formula & system & method & remark & result \\
\hline
amorphous InGaZnO4 of low density (5.53 g/cm³) & O atom (neighbours Ga at 1.88 Å (which has 4 O), Ga at 1.91 Å (4 O), Zn at 2.06 Å (4 O), Zn at 2.40 Å (4 O); 2.29 Å from the defect) at an O vacancy (charge 0; the missing O was bonded to 1 In, 1 Ga and 1 Zn; nearest metals Zn at 2.2 Å, In at 2.2 Å, Ga at 2.6 Å, Zn at 3.2 Å and Zn at 3.3 Å), 1 eV broadening, energy scale calibrated to ZnO's measured peak & r2SCAN with a full core hole & not checked against measurements; a learned potential made the glass; it may ionize in a larger cell & O K-edge absorption cross section at the 1st of 2 peaks 1.54 Mb; X-ray absorption cross-section σ at the 2nd of 2 O K-edge peaks 0.39 Mb \\
amorphous In-Zn oxide (In:Zn = 1:3) & O atom (neighbours Zn at 1.92 Å (which has 4 O), Zn at 1.94 Å (5 O), In at 2.12 Å (5 O), In at 2.23 Å (6 O)), defect-free, quenched sample 7, 1 eV broadening, energy scale calibrated to ZnO's measured peak & LAK with a full core hole on r2SCAN geometries & not checked against measurements; a learned potential made the glass & O K-edge absorption cross section at the 1st of 2 peaks 0.99 Mb; X-ray absorption cross-section σ at the 2nd of 2 O K-edge peaks 0.93 Mb \\
amorphous In-Ga-Zn oxide (In:Ga:Zn = 2:1:2) & O atom (neighbours Zn at 1.99 Å (which has 4 O), In at 2.18 Å (4 O), In at 2.24 Å (5 O), In at 2.31 Å (6 O)), defect-free, quenched sample 6, 1 eV broadening, energy scale calibrated to ZnO's measured peak & LAK with a full core hole on r2SCAN geometries & not checked against measurements; a learned potential made the glass & O K-edge absorption cross section at the 1st of 2 peaks 0.97 Mb; X-ray absorption cross-section σ at the 2nd of 2 O K-edge peaks 0.95 Mb \\
glassy In$_2$O$_3$ & O atom (neighbours In at 2.09 Å (which has 4 O), In at 2.22 Å (6 O), In at 2.24 Å (6 O), In at 2.45 Å (6 O)), quenched structure 7, no defects, broadening of 1 eV, energy axis shifted so the ZnO peak matches experiment & LAK with a full core hole on r2SCAN geometries & not checked against measurements; a learned potential made the glass & O K-edge absorption cross section at the 1st of 2 peaks 1.18 Mb; X-ray absorption cross-section σ at the 2nd of 2 O K-edge peaks 0.55 Mb \\
In-Ga-Zn oxide (amorphous, 2:1:3 metal atomic ratio) & O atom (neighbours Ga at 1.85 Å (which has 4 O), In at 2.19 Å (6 O), In at 2.24 Å (6 O), In at 2.39 Å (6 O)), quenched structure 1, no defects, broadening of 1 eV, energy axis shifted so the ZnO peak matches experiment & LAK with a full core hole on r2SCAN geometries & not checked against measurements; a learned potential made the glass & O K-edge absorption cross section at the 1st of 2 peaks 1.20 Mb; X-ray absorption cross-section σ at the 2nd of 2 O K-edge peaks 0.84 Mb \\
In-Ga-Zn oxide (amorphous, 1:2:1 metal atomic ratio) & O atom (neighbours Ga at 1.85 Å (which has 4 O), Zn at 1.91 Å (4 O), In at 2.18 Å (6 O)), quenched structure 8, no defects, broadening of 1 eV, energy axis shifted so the ZnO peak matches experiment & r2SCAN with half a core hole & not checked against measurements; a learned potential made the glass & O K-edge absorption cross section at the 1st of 3 peaks 1.11 Mb; X-ray absorption cross-section σ at the 2nd of 3 O K-edge peaks 1.27 Mb; oxygen K-edge X-ray absorption cross section at peak 3 of 3 0.71 Mb \\
In-Ga-Zn oxide (amorphous, 1:3:6 metal atomic ratio) & O atom (neighbours Zn at 1.89 Å (which has 4 O), Zn at 1.89 Å (4 O), In at 2.02 Å (5 O)), quenched structure 7, no defects, broadening of 1 eV, energy axis shifted so the ZnO peak matches experiment & LAK with a full core hole on r2SCAN geometries & not checked against measurements; a learned potential made the glass & O K-edge absorption cross section at the 1st of 2 peaks 1.05 Mb; X-ray absorption cross-section σ at the 2nd of 2 O K-edge peaks 0.51 Mb \\
In-Ga-Zn oxide (amorphous, 3:2:1 metal atomic ratio) & O atom (neighbours Ga at 1.83 Å (which has 4 O), In at 2.07 Å (5 O), In at 2.17 Å (6 O)), quenched structure 1, no defects, broadening of 1 eV, energy axis shifted so the ZnO peak matches experiment & LAK with a full core hole on r2SCAN geometries & not checked against measurements; a learned potential made the glass & O K-edge absorption cross section at the 1st of 4 peaks 1.04 Mb; X-ray absorption cross-section σ at the 2nd of 4 O K-edge peaks 0.70 Mb; oxygen K-edge X-ray absorption cross section at peak 3 of 4 0.47 Mb; maximum cross-section of the 4th of 4 peaks in the O K-edge absorption spectrum 0.40 Mb \\
In-Ga-Zn oxide (amorphous, 2:3:1 metal atomic ratio) & mean spectrum of 64 random O atoms, pristine structure, 1 eV smearing, energy scale set by matching the ZnO peak to experiment & r2SCAN with a full core hole & not checked against measurements; a learned potential made the glass & maximum cross section σ$_{max}$ of the sole O K-edge absorption peak 0.94 Mb \\
In-Ga-Zn oxide (amorphous, 1:1:2 metal atomic ratio) & O atom (neighbours Ga at 1.81 Å (which has 4 O), Zn at 1.95 Å (4 O), In at 2.05 Å (5 O)), quenched structure 6, no defects, broadening of 1 eV, energy axis shifted so the ZnO peak matches experiment & r2SCAN with half a core hole & not checked against measurements; a learned potential made the glass & O K-edge absorption cross section at the 1st of 3 peaks 0.61 Mb; X-ray absorption cross-section σ at the 2nd of 3 O K-edge peaks 1.05 Mb; oxygen K-edge X-ray absorption cross section at peak 3 of 3 1.10 Mb \\
amorphous Ga-Zn oxide (Ga:Zn = 2:1) & mean spectrum of 64 random O atoms, defect-free, 1 eV broadening, energy scale calibrated to ZnO's measured peak & LAK with a full core hole on r2SCAN geometries & not checked against measurements; a learned potential made the glass & maximum cross section σ$_{max}$ of the sole O K-edge absorption peak 1.06 Mb \\
amorphous In-Zn oxide (In:Zn = 2:1) & O atom (neighbours Zn at 2.08 Å (which has 5 O), In at 2.11 Å (6 O), In at 2.11 Å (5 O), In at 2.50 Å (6 O)), defect-free, quenched sample 5, 1 eV broadening, energy scale calibrated to ZnO's measured peak & LAK with a full core hole on r2SCAN geometries & not checked against measurements; a learned potential made the glass & O K-edge absorption cross section at the 1st of 3 peaks 1.19 Mb; X-ray absorption cross-section σ at the 2nd of 3 O K-edge peaks 0.82 Mb; oxygen K-edge X-ray absorption cross section at peak 3 of 3 0.55 Mb \\
In-Ga-Zn oxide (amorphous, 1:3:2 metal atomic ratio) & O atom (neighbours Ga at 1.82 Å (which has 4 O), Zn at 1.94 Å (5 O), Ga at 1.97 Å (5 O)), quenched structure 5, no defects, broadening of 1 eV, energy axis shifted so the ZnO peak matches experiment & r2SCAN with half a core hole & not checked against measurements; a learned potential made the glass & O K-edge absorption cross section at the 1st of 3 peaks 1.21 Mb; X-ray absorption cross-section σ at the 2nd of 3 O K-edge peaks 0.87 Mb; oxygen K-edge X-ray absorption cross section at peak 3 of 3 0.56 Mb \\
In-Ga-Zn oxide (amorphous, 1:4:1 metal atomic ratio) & O atom (neighbours Ga at 1.85 Å (which has 4 O), Ga at 1.91 Å (5 O), Ga at 2.05 Å (5 O); 2.34 Å from the defect) at an O vacancy (charge +2; the missing O was bonded to 1 In and 2 Ga; nearest metals Ga at 2.1 Å, Ga at 2.3 Å, Ga at 2.5 Å, In at 2.9 Å and Ga at 2.9 Å), broadened by 1 eV, energy scale aligned to the experimental peak of ZnO & r2SCAN with a full core hole & not checked against measurements; a learned potential made the glass & O K-edge absorption cross section at the 1st of 3 peaks 1.18 Mb; X-ray absorption cross-section σ at the 2nd of 3 O K-edge peaks 0.76 Mb; oxygen K-edge X-ray absorption cross section at peak 3 of 3 0.75 Mb \\
In-Ga-Zn oxide (amorphous, 4:1:1 metal atomic ratio) & O atom (neighbours Zn at 1.97 Å (which has 5 O), Ga at 1.97 Å (4 O), In at 2.19 Å (3 O), In at 2.22 Å (6 O); 3.6 Å from the defect) at an O vacancy (charge 0; the missing O was bonded to 3 In; nearest metals In at 1.5 Å, In at 2.3 Å, In at 2.8 Å, In at 3.8 Å and In at 3.9 Å), broadened by 1 eV, energy scale aligned to the experimental peak of ZnO & r2SCAN with half a core hole & not checked against measurements; a learned potential made the glass; includes a lasting rearrangement of the glass & O K-edge absorption cross section at the 1st of 3 peaks 1.03 Mb; X-ray absorption cross-section σ at the 2nd of 3 O K-edge peaks 1.16 Mb; oxygen K-edge X-ray absorption cross section at peak 3 of 3 0.60 Mb \\
In-Ga-Zn oxide (amorphous, 10:1:1 metal atomic ratio) & O atom (neighbours Ga at 1.84 Å (which has 4 O), In at 2.02 Å (6 O), In at 2.10 Å (6 O); 2.98 Å from the defect) at an O vacancy (charge 0; the missing O was bonded to 2 Ga and 1 Zn; nearest metals Ga at 1.5 Å, Ga at 1.7 Å, Zn at 2.1 Å, Ga at 3.2 Å and In at 3.5 Å), broadened by 1 eV, energy scale aligned to the experimental peak of ZnO & LAK with a full core hole on r2SCAN geometries & not checked against measurements; a learned potential made the glass; it may ionize in a larger cell & O K-edge absorption cross section at the 1st of 2 peaks 0.97 Mb; X-ray absorption cross-section σ at the 2nd of 2 O K-edge peaks 0.87 Mb \\
amorphous In-Zn mixed oxide with a molar In-to-Zn ratio of 5:1 & O atom (neighbours In at 2.03 Å (which has 6 O), In at 2.04 Å (5 O), In at 2.10 Å (5 O)), quenched structure 3, no defects, broadening of 1 eV, energy axis shifted so the ZnO peak matches experiment & LAK with a full core hole on r2SCAN geometries & not checked against measurements; a learned potential made the glass & O K-edge absorption cross section at the 1st of 3 peaks 0.95 Mb; X-ray absorption cross-section σ at the 2nd of 3 O K-edge peaks 0.84 Mb; oxygen K-edge X-ray absorption cross section at peak 3 of 3 0.40 Mb \\
amorphous In-Ga oxide (In:Ga = 1:5) & O atom (neighbours Ga at 1.84 Å (which has 4 O), Ga at 1.85 Å (4 O), In at 2.19 Å (6 O)), defect-free, quenched sample 8, 1 eV broadening, energy scale calibrated to ZnO's measured peak & r2SCAN with a full core hole & not checked against measurements; a learned potential made the glass & O K-edge absorption cross section at the 1st of 2 peaks 1.23 Mb; X-ray absorption cross-section σ at the 2nd of 2 O K-edge peaks 0.91 Mb \\
amorphous Ga-Zn mixed oxide with a molar Ga-to-Zn ratio of 1:1 & O atom (neighbours Ga at 1.88 Å (which has 5 O), Zn at 1.96 Å (5 O), Zn at 2.00 Å (4 O), Zn at 2.13 Å (5 O)), quenched structure 3, no defects, broadening of 1 eV, energy axis shifted so the ZnO peak matches experiment & r2SCAN with a full core hole & not checked against measurements; a learned potential made the glass & O K-edge absorption cross section at the 1st of 2 peaks 1.19 Mb; X-ray absorption cross-section σ at the 2nd of 2 O K-edge peaks 0.86 Mb \\
amorphous In-Ga mixed oxide with a molar In-to-Ga ratio of 1:2 & O atom (neighbours Ga at 1.86 Å (which has 4 O), Ga at 1.88 Å (5 O), In at 2.10 Å (5 O)), quenched structure 1, no defects, broadening of 1 eV, energy axis shifted so the ZnO peak matches experiment & r2SCAN with half a core hole & not checked against measurements; a learned potential made the glass & O K-edge absorption cross section at the 1st of 3 peaks 1.00 Mb; X-ray absorption cross-section σ at the 2nd of 3 O K-edge peaks 1.09 Mb; oxygen K-edge X-ray absorption cross section at peak 3 of 3 0.78 Mb \\
amorphous Ga-Zn mixed oxide with a molar Ga-to-Zn ratio of 1:2 & O atom (neighbours Zn at 1.85 Å (which has 3 O), Zn at 1.94 Å (4 O), Zn at 1.99 Å (5 O), Zn at 2.48 Å (5 O)), quenched structure 4, no defects, broadening of 1 eV, energy axis shifted so the ZnO peak matches experiment & r2SCAN with half a core hole & not checked against measurements; a learned potential made the glass & O K-edge absorption cross section at the 1st of 3 peaks 1.15 Mb; X-ray absorption cross-section σ at the 2nd of 3 O K-edge peaks 0.55 Mb; oxygen K-edge X-ray absorption cross section at peak 3 of 3 0.82 Mb \\
amorphous In-Zn mixed oxide with a molar In-to-Zn ratio of 1:5 & mean spectrum of 8 random O atoms, quenched structure 3, no defects, broadening of 1 eV, energy axis shifted so the ZnO peak matches experiment & LAK with a full core hole on r2SCAN geometries & not checked against measurements; a learned potential made the glass & O K-edge absorption cross section at the 1st of 2 peaks 0.86 Mb; X-ray absorption cross-section σ at the 2nd of 2 O K-edge peaks 0.82 Mb \\
glassy Ga$_2$O$_3$ & O atom (neighbours Ga at 1.92 Å (which has 4 O), Ga at 2.00 Å (4 O), Ga at 2.01 Å (5 O), Ga at 2.34 Å (5 O); 2.07 Å from the defect) at an O vacancy (charge +2; the missing O was bonded to 3 Ga; nearest metals Ga at 1.7 Å, Ga at 2.1 Å, Ga at 2.8 Å, Ga at 3.1 Å and Ga at 3.6 Å), broadened by 1 eV, energy scale aligned to the experimental peak of ZnO & LAK with a full core hole on r2SCAN geometries & not checked against measurements; a learned potential made the glass; includes a lasting rearrangement of the glass & maximum cross section σ$_{max}$ of the sole O K-edge absorption peak 1.13 Mb \\
amorphous In-Ga mixed oxide with a molar In-to-Ga ratio of 3:1 & O atom (neighbours In at 2.19 Å (which has 6 O), In at 2.23 Å (6 O), In at 2.29 Å (6 O), In at 2.36 Å (6 O)), quenched structure 6, no defects, broadening of 1 eV, energy axis shifted so the ZnO peak matches experiment & r2SCAN with half a core hole & not checked against measurements; a learned potential made the glass & O K-edge absorption cross section at the 1st of 5 peaks 0.99 Mb; X-ray absorption cross-section σ at the 2nd of 5 O K-edge peaks 0.81 Mb; oxygen K-edge X-ray absorption cross section at peak 3 of 5 1.21 Mb; maximum cross-section of the 4th of 5 peaks in the O K-edge absorption spectrum 0.50 Mb; maximum cross-section of the 5th of 5 peaks in the O K-edge absorption spectrum 0.40 Mb \\